DFT results

With r2SCAN+rVV10, we obtain for rhombohedral TlCr2Te4 (space group R-3m) a largest site-resolved magnetic moment of 3.17 μB, a saturation magnetic polarisation Js of 0.00 T, a modulus of the electron spin polarization P(EF) of 0.00 % and a magnetic energy difference ΔE = E_other − EFM (lowest-energy other order) of -6 meV per magnetic atom.

With Boltzmann equation in the hybrid HSE06, with Mg's mass set to 141, we obtain for rhombohedral Mg3TeO6 (space group R-3) (temperature: 300, mass of: Mg, mass: 141.0) a proportion of lattice thermal conductivity due to interband phonon tunnelling at 300 K (Boltzmann transport, HSE06, modified mass for one element) of 6.86 %, a 4ph share of the total scattering rate of heat-carrying phonons at 300 K (HSE06 phonon BTE, mass substitution on one element) of 8.3 %, a κL-weighted median phonon MFP at 300 K (HSE06 BTE, one element's atomic mass modified) of 68.4 nm, an a-axis lattice thermal conductivity at 300 K (BTE, HSE06, atomic mass of one element modified) of 5.86 W/(m·K), a BTE-calculated LTC along the b axis at 300 K using the HSE06 hybrid functional with one element assigned a different mass of 5.86 W/(m·K) and a κ_lat,c (300 K, BTE, HSE06, mass substitution on one element) of 5.26 W/(m·K).

Calculations on the (112) surface plane of tetragonal TiSb2 (space group I4/mcm) with r²SCAN yield a surface energy per unit area of 0.84 J/m^2.

With r²SCAN, we obtain for tetragonal Ca3YPt4 (space group I4/mmm) a magnetic moment per atom of 0.00 μB/atom.